DFT (r2SCAN) predicts that Mo2 O6 Sr1 in P4/mmm has a density of 5.34 g/cm³, an energy above competing phases of 76 meV/atom, a cohesive energy of 5.82 eV/atom and a states at Fermi level of 0.30 per eV per atom.

r²SCAN+rVV10 predicts that Ho1 Mn1 P1 S1 in P3m1 (remark: 4f moments left out) has a largest atomic moment of 4.13 μB, a magnetisation of 0.00 T, a size of the spin polarisation at Fermi level of 0.00 % and a lead of parallel spins over the best other order of -180 meV per magnetic atom.

r²SCAN+rVV10 gives Al1 Ru3 Sb4 in P4/nmm (remark: the magnetic order is undecided) a largest atomic moment of 0.28 μB, a magnetisation of 0.00 T, a size of the spin polarisation at Fermi level of 0.00 % and a lead of parallel spins over the best other order of -1 meV per magnetic atom.

DFT (r2SCAN) gives the Fe2 Pb1 Ru3 Y12 (100) surface in Immm a work function of 2.9 eV.

As measured, Ca1 Mo1 O3 (perovskite type, Pnma) has a density of 5.171 g/cm³ (X-ray cell volume). r²SCAN+rVV10 gives Ca1 Mo1 O3 in P-1 a density of 4.99 g/cm³, an energy above competing phases of 128 meV/atom and a cohesive energy of 5.92 eV/atom.

r²SCAN+U gives cobalt monoxide in P6_3/mmc a largest altermagnetic splitting of 0.48 eV, a mean altermagnetic splitting of 0.092 eV and a lead of the best altermagnetic order over the best other of 38.7 meV per magnetic atom.

r²SCAN+rVV10 predicts that Ir2 Pd2 S5 in P-1 has a volume of 17 Å³/atom.

r²SCAN+rVV10 gives AgGa4SnSb3 in P-43m a volume of 27 Å³/atom.

DFT (r2SCAN) predicts that Bi1 O5 Sr3 in P2_1/c has a volume of 17 Å³/atom.

DFT (r2SCAN) predicts that Hf1 O6 Ru1 Zn1 in P2_1/c has a volume of 11 Å³/atom.

r²SCAN+rVV10 predicts that LaScC2 in P1 (no spin) has a density of 5.29 g/cm³, a cohesive energy of 6.26 eV/atom and a states at Fermi level of 0.082 per eV per atom.

DFT (r2SCAN) predicts that the (101) surface of Co5Si3 in I4/mcm has a work function of 4.8 eV.